DFT results

Ge3Si (R3m, No. 160), -3% biaxial strain in the (10-10) plane / PBEsol / energy relative to the unstrained cell 21.10 meV/atom / mean in-plane stress, positive in tension -5.240 GPa
GeSiO4 (C2221), -1% biaxial strain in the (010) plane / PBEsol / energy relative to the unstrained cell 0.387 meV/atom / mean in-plane stress, positive in tension -0.445 GPa
Tl2AgTiF6 (Fm-3m, No. 225), +1.5% biaxial strain in the (001) plane / PET-OMat-S (machine-learned potential) / energy relative to the unstrained cell 1.073 meV/atom / mean in-plane stress, positive in tension 0.607 GPa
Se (P3121), -1.5% biaxial strain in the (0001) plane / r2SCAN+rVV10 / energy relative to the unstrained cell 1.008 meV/atom / mean in-plane stress, positive in tension -0.342 GPa
Pb2SSe, two-dimensional structure, +4% uniaxial strain along a shortest lattice vector, other dimensions held / LDA / energy relative to the unstrained cell 11.51 meV/atom / uniaxial stress, positive in tension 2.010 N/m
tetragonal lead titanate, +2.4% biaxial strain in the (100) plane, other dimensions held / revPBE / energy relative to the unstrained cell 6.825 meV/atom / mean in-plane stress, positive in tension 2.922 GPa
Li3Cd (Fm-3m), -1.5% uniaxial strain along [111] / LDA / energy relative to the unstrained cell 0.621 meV/atom / uniaxial stress, positive in tension -0.924 GPa
MgZnF4 (Cmmm), -1.6% uniaxial strain along [010] / PBE / energy relative to the unstrained cell 1.530 meV/atom / uniaxial stress, positive in tension -2.584 GPa